Simulation summary

| Compound | Space group | System | Method | Remark | Result |
|---|---|---|---|---|---|
| CaAgSeCl | R-3m | -1.5% biaxial strain in the (0001) plane | rVV10 | - | V/N 24.7 Å³/atom |
| magnesium indium lead chloride MgIn2PbCl6 | R3 | - | PBEsol | - | calculated band gap 3.12 eV |
| BaB2PbO6 | R-3 | - | r²SCAN | without LO-TO splitting | highest Γ-point phonon frequency 1213 cm⁻¹ |
| ScPd5Sb | P4/mmm | - | PBEsol | without LO-TO splitting | highest Γ-point phonon frequency 238 cm⁻¹ |
| HgPAs | R3m | - | PBEsol | - | formation energy per atom 0.09 eV/atom |
| scandium ruthenium cobalt carbide ScRuCo2C | P4/mmm | - | PBEsol | - | lowest zone-center optical phonon frequency (negative if imaginary) 155.0 cm⁻¹ |
| Cd2Zn2STe3 | C2 | - | HSE06 | without LO-TO splitting | highest Γ-point phonon frequency 278 cm⁻¹ |
| sodium rubidium telluride NaRbTe | P-62m | - | r²SCAN | - | V/N 40.8 Å³/atom |
| strontium calcium indium oxide SrCaIn4O8 | F-43m | at the lattice parameters of SrCaSc4O8 | PBEsol | without LO-TO splitting | highest Γ-point phonon frequency 660 cm⁻¹ |
| lanthanum palladium manganese germanide LaPdMnGe2 | F222 | - | r²SCAN | - | net spin moment 0.83 Bohr magnetons per atom |
| argyrodite Li6PO5Cl | - | - | PBEsol | - | V/N 10.6 Å³/atom |
| CuLi4AsBrCl | Imm2 | - | GW (G₀W₀@r2SCAN) | - | calculated lowest direct bandgap 2.143 eV |